Within r2SCAN, orthorhombic LaSr4Ba (Amm2) is found to have a density of 3.246 g/cm³, a mean distance to the nearest neighbour of 4.128 Å, a lattice constant a of 6.914 Å, a lattice constant b of 12.55 Å, a lattice constant c of 7.388 Å and a mean distance from the La site to its 12 nearest neighbours of 4.209 Å.

Cs2PbHgCl6 (P4/mmm) (P4/mmm order with 33% unlike pairs) was studied in HSE06, where its density equals 4.334 g/cm³ and its mean distance to the nearest neighbour equals 2.909 Å.

orthorhombic BiPd6Eu (Cmmm) was studied in PBEsol, where its density equals 12.23 g/cm³, its mean distance to the nearest neighbour equals 2.858 Å, its lattice constant a equals 5.767 Å, its lattice constant b equals 17.41 Å, its lattice constant c equals 8.112 Å and its mean distance from the Eu site to its 12 nearest neighbours equals 2.893 Å.

Within r2SCAN, tetragonal Ag5Pt3 (P4/mmm) is found to have a density of 14.21 g/cm³, a mean distance to the nearest neighbour of 2.805 Å, a lattice constant a of 2.811 Å, a lattice constant c of 16.64 Å and a shortest distance from Pt to another atom of 2.796 Å.

Within HSE06, rhombohedral Cd3HgS2Se2 (R3m) is found to have a density of 5.765 g/cm³, a mean distance to the nearest neighbour of 2.593 Å, a lattice constant a of 4.259 Å, a lattice constant c of 41.80 Å and a mean distance from the Hg site to its first shell of neighbours of 2.562 Å.

orthorhombic Mo3Zr (Immm) was studied in r2SCAN, where its density equals 9.272 g/cm³, its mean distance to the nearest neighbour equals 2.747 Å, its lattice constant a equals 3.235 Å, its lattice constant b equals 4.581 Å, its lattice constant c equals 9.162 Å and its mean distance from the Zr site to its 14 nearest neighbours equals 2.993 Å.

Within r2SCAN+rVV10, trigonal GeSc4Se7 (P-3m1) is found to have a density of 4.650 g/cm³, a mean distance to the nearest neighbour of 2.672 Å, a lattice constant a of 3.881 Å, a lattice constant c of 22.05 Å and a mean distance from the Sc site to its 6 nearest neighbours of 2.733 Å.

trigonal In2PdAu (P3m1) was studied in PBEsol, where its density equals 11.25 g/cm³, its mean distance to the nearest neighbour equals 2.750 Å, its lattice constant a equals 3.208 Å, its lattice constant c equals 8.830 Å and its mean distance from the Pd site to its 6 nearest neighbours equals 2.734 Å.

Within r2SCAN, ZrPtNi3Pd (Cc) is found to have a density of 11.61 g/cm³, a mean distance to the nearest neighbour of 2.507 Å, a lattice constant a of 8.399 Å, a lattice constant b of 4.923 Å, a lattice constant c of 8.361 Å and a β of the conventional cell of 109.7 °.

Within r2SCAN, rhombohedral CdZn4S3Se2 (R3m) is found to have a density of 5.781 g/cm³, a mean distance to the nearest neighbour of 2.590 Å, a lattice constant a of 3.697 Å, a lattice constant c of 45.73 Å and a mean distance from the Zn site to its 6 nearest neighbours of 2.593 Å.

Within r2SCAN, cubic In5CaO8 (F-43m) is found to have a density of 6.135 g/cm³, a mean distance to the nearest neighbour of 2.192 Å, a lattice constant a of 9.297 Å and a mean distance from the Ca site to its 4 nearest neighbours of 2.242 Å.

Within r2SCAN, MgCdCo2O4 (Cmmm) is found to have a density of 6.365 g/cm³ and a mean distance from the Co site to its 6 nearest neighbours of 2.187 Å.